HSE06 hybrid DFT gives C8H9BrN2O4 (No. 2) a calculated minimum direct energy gap of 3.06 eV and a calculated Eg^SOC of 3.06 eV.
r2SCAN+rVV10 predicts that CaGaAlSe4 (No. 125) has a shortest Ga–Se bond length of 2.40 Å, a shortest Al–Se bond length of 2.41 Å and a shortest Ca–Se bond length of 3.16 Å.
r2SCAN meta-GGA gives Pt8Zn (No. 139) a DOS(EF) (with SOC) of 0.98 per eV per atom and a cohesive energy with SOC of 4.91 eV per atom.
r2SCAN meta-GGA predicts that YScAl2 (No. 123) has a L* value of 82, a redness (a*) of -2, a CIELAB yellow-blue coordinate b* of 4 and a metric chroma C*ab of 5.
r2SCAN meta-GGA gives Co2Rh (No. 12) a ⟨V_Bader⟩(Co) of 10.6 Å3 and a ⟨V_Bader⟩(Rh) of 15.0 Å3.
r2SCAN+rVV10 predicts that Rb4InI5 (No. 79) has a shortest In–I bond length of 3.30 Å and a shortest Rb–I bond length of 3.61 Å.
r2SCAN meta-GGA gives PdAu4Zn5 (No. 123) an average Bader charge of Pd of -0.48 e, an average Bader charge of Au of -0.63 e and an average Bader charge of Zn of 0.60 e.
r2SCAN shifted to the HSE06 gap predicts that TlGaF4 (No. 15) has a long-wavelength limit of the optical refractive index n∞ of 1.72, a high-frequency dielectric constant of 2.95, a refractive index at 589 nm of 1.75, a birefringence Δn at long wavelengths of 0.044, a double refraction for 589 nm light of 0.053 and a V-number of 35.
r2SCAN meta-GGA predicts that CsSb2F7 (No. 15) has a shear elastic modulus of 6.3 GPa, an elastic modulus (E) of 16.6 GPa, a Poisson coefficient of 0.31, a mass per unit volume of 4.50 g/cc, a modulus of hydrostatic compression of 11.4 GPa and an elastic anisotropy (universal index) of 7.6.
r2SCAN+rVV10 predicts that Tl2PaU2Se6 (No. 12) has an energy above the convex hull of 45 meV per atom, a cohesion energy of 4.91 eV per atom, a mass per unit volume of 7.47 g/cc and a SOC-corrected formation energy of -1.249 eV per atom.
r2SCAN+rVV10 predicts that Pb4Te3S (P4/mmm) has a formation enthalpy of -0.5 eV per atom.
r2SCAN meta-GGA gives Rh3Zn8 (No. 12) an elastic modulus c44 of 101 GPa, an elastic modulus c55 of 42.4 GPa, an elastic modulus c66 of 75.0 GPa, an elastic modulus c15 of -8.8 GPa, an elastic modulus c25 of -11.7 GPa and an elastic modulus c35 of 11.3 GPa.